Calculated properties

According to r²SCAN+rVV10, a C atom (in C3H9NOZr; bonded to 3 H and C) of the adsorbed product of the step (O)2Zr(NEtMe)2* + H2O → (O)2Zr(NEtMe)(OH)* + HNEtMe (earlier: Zr(NEtMe)4 binds at O-H and loses NEtMe as HNEtMe, then the grafted group loses NEtMe as HNEtMe to another O-H) on surface-hydroxylated m-ZrO2(-111) (4.5 OH_br/nm²) (coverage = 0.75/nm2) (remark: the product may have lower forms) has a smallest bond length d(C–H) of 1.09 Å, a largest bonded C–H distance of 1.10 Å, a r(C-C) of 1.52 Å and a height relative to the topmost heavy atom of the surface before adsorption of 2.5 Å.
At the r²SCAN+rVV10 level, a C atom (bonded to 3 H and In, and to Hf of the surface) of intact adsorbed InMe3 on clean monoclinic HfO2(001) slab (coverage = 0.95/nm2) (remark: the surface is metastable, as it has a lower form) shows a smallest bond length d(C–H) of 1.09 Å, a largest bonded C–H distance of 1.10 Å, a C-In bond distance of 2.48 Å, a distance from adsorbate C to the bonded surface Hf atom of 2.38 Å and a height relative to the topmost heavy atom of the surface before adsorption of 1.4 Å.
According to r²SCAN+rVV10, a C atom (in a molecule with no bond to the surface; bonded to 2 H, N and C; one of 2 alike) of intact adsorbed HNEt2 on silanol-terminated SiO2 (α-cristobalite, (101) face) with 4.9 single ≡Si–OH sites per nm² (coverage = 0.61/nm2) (remark: at best metastable, as a reacted form is lower) has a smallest bond length d(C–H) of 1.09 Å, a largest bonded C–H distance of 1.10 Å, a C-N bond distance of 1.47 Å, a r(C-C) of 1.51 Å and a height relative to the topmost heavy atom of the surface before adsorption of 1.8 Å.
According to r²SCAN+rVV10, a C atom (bonded to 2 H and 2 C, and to Ru of the surface) of intact adsorbed CpH on bare Ru(0001) (coverage 0.99 per nm²) has a smallest bond length d(C–H) of 1.10 Å, a largest bonded C–H distance of 1.14 Å, a r(C-C) of 1.52 Å, a distance from adsorbate C to the bonded surface Ru atom of 2.60 Å and a height relative to the topmost heavy atom of the surface before adsorption of 2.5 Å.